{"formula": "a free-standing (111) film of 6 cation layers cut from cubic (fluorite, Fm-3m) CeO2", "case": "1×2 cell, bare, doped with 1 Zr for Ce per 102 Å² cell, dopants in the middle layers", "xc": "r2SCAN+rVV10", "remark": "not checked against measurements", "solution energy (taking up monoclinic ZrO2 and giving off fluorite CeO2) [eV per Zr]": 0.584, "magnitude of the change in the vacuum-level step ΔE_vac due to doping [eV]": 0.00}